Simulation summary

OH-terminated amorphous Al2O3 (7.2 OH nm⁻²), Hf atom (bonded to 4 O, and to 3 O of the surface) of intact adsorbed Hf(OiPr)4, 0.45 nm⁻² coverage by PBEsol ΔSCF on r²SCAN+rVV10 geometries (remark: not checked against measurements; one small patch, and a learned potential made the glass; the surface is metastable, as it has a lower form; less sure for a transition metal in a compound) => core-level Hf 4f7/2 binding-energy shift (relative to Hf bonded to 4 O in gaseous Hf(OiPr)4) -0.05 eV
amorphous In-Ga-Zn oxide (In:Ga:Zn = 3:2:1), Ga atom (bonded to 5 O; to 4 O without the defect; 2.49 Å from the defect) at interstitial H (charge -1; as a hydroxyl; nearest metals Ga at 2.3 Å, In at 2.5 Å, Ga at 2.5 Å, In at 2.6 Å and In at 2.9 Å) by r2SCAN (remark: such values missed their lab check; a learned potential made the glass; metals trap two of the electrons, and in HSE06 such forms are almost never as stable as charge +1; includes a lasting rearrangement of the glass) => ⁷¹Ga quadrupolar coupling constant C_Q 26.8 MHz, asymmetry parameter of the nuclear quadrupole interaction 0.63
bcc Mo Σ9 (221)[1-10] symmetric tilt grain boundary, B diffusion by PBEsol (remark: the same calculation in r2SCAN missed its lab check) => activation energy for diffusion along [1-10] (including any defect formation energy) 1.50 eV, activation energy for diffusion along [11-4] (including any defect formation energy) 2.33 eV, activation energy in the easiest direction minus the bulk value 0.27 eV, lowest grain-boundary diffusion activation energy relative to bulk, including the segregation energy -2.64 eV
CHOH adsorbed on Ir(211) precovered with 1.6 (Cp) per nm², 1.82 nm² cell by optB88-vdW//rev-vdW-DF2 (remark: the same calculation in rev-vdW-DF2 missed its lab check on clean surfaces; the clean surface's cell may differ in width) => change in adsorption energy relative to the clean surface (positive = weaker binding) -0.02 eV
α-quartz SiO2 in P3221, S on O's site next to S on O's site, charge +1, spin 1/2, about C2 symmetry, nucleus: O with 2 Si at 1.60 to 1.62 Å, 3.08 Å from the atom with the most spin, mean of 2 alike by HSE06 => ¹⁷O A-tensor eigenvalue of smallest magnitude 0.21 MHz, principal component of A(¹⁷O) with the second-largest magnitude 1.29 MHz, principal component of A(¹⁷O) with the largest absolute value 1.47 MHz, core-polarisation term of the isotropic ¹⁷O HFCC 0.14 MHz
bare TiN(100), reaction Zr(NEtMe)4 → Zr(NEtMe)3* + NEtMe* (dissociative adsorption), 1.16 nm² cell by r²SCAN+rVV10 (remark: this method missed its lab check on barriers; a higher saddle may lie on the way; crowded by its periodic images; the saddle covers only a later part of the step; the saddle covers only part of the step) => energy barrier of the reverse step 0.54 eV
wurtzite CdS in P63mc, Bi on the S site (Bi_S) by r²SCAN+rVV10 with HSE06 band edges (remark: spin-orbit coupling matters here, and is left out; an unsure finite-size correction; this method missed its lab check) => trap level Et − Ev (3+/1+) 0.51 eV, trap depth Ec − Et (3+/1+) 1.72 eV
aqueous Si–Ge hydrolysis (cluster: Si(GeH3)2(OH)-GeH3, model for: SiGe, reagent: H2O, assisting species: NH3), with 3 extra water molecules treated explicitly, 1 mol L⁻¹ etchant, direct pathway involving no adduct by PBE0-D3(BJ)/SMD//B3LYP-D4 (remark: this method missed its lab check; ωB97M-V's barriers for Ge and SiGe are far above those from measured etch rates) => ΔG‡ at 25 °C (maximum rise in G from the reactants or any prior minimum) 53.3 kJ/mol, common logarithm of the transition-state theory (TST) rate per bond per second in 1 molar etchant at 25 °C 3.5
Ga2O3 with an amorphous structure, O atom (bonded to 3 Ga; 3.80 Å from the defect) at interstitial H (charge -1; as a hydroxyl; nearest metals Ga at 2.4 Å, Ga at 2.5 Å, Ga at 2.7 Å, Ga at 2.9 Å and Ga at 3.2 Å) by HSE06 on r²SCAN geometries (remark: such values missed their lab check; a learned potential made the glass; metals trap two of the electrons; includes a lasting rearrangement of the glass) => nuclear quadrupole coupling constant C_Q of ¹⁷O 5.24 MHz
threefold-coordinated Ge atom bonded to two Ge and one O, close to the Al2O3/Ge(001) interface, 0.3 Å into the Ge from interface 2, the lower (001) face of Ge against Al2O3, total charge 0, reaction: Ge-H + HF → Ge-F + H2 by r²SCAN+rVV10 (remark: one path at one site in one model; the reactants have a lower arrangement; the products have a lower arrangement; not checked against measurements) => reaction energy, ΔE 0.66 eV
Cu3Al in Pmmn, freestanding NW (wire axis ∥ [100], D = 0.76 nm), repeat unit Al4Cu12 (16 atoms), axes chosen so that a is shorter than b by r2SCAN => proportion of bulk bonds up to 3.08 Å long missing from the unrelaxed as-cut structure 31 %, fraction of undercoordinated atoms in the ideal bulk-cut structure 88 %
7.5 F/nm² adsorbed on the initially bare 4H-SiC (11-20) surface, reaction 1/2 F2(g) → F(surface), 1.07 nm² supercell by r²SCAN+rVV10 (remark: this method missed its lab check on metals) => mean energy of reaction for building up this coverage from zero -4.74 eV, incremental reaction energy, averaged from 3.7 per nm² up to this coverage -4.72 eV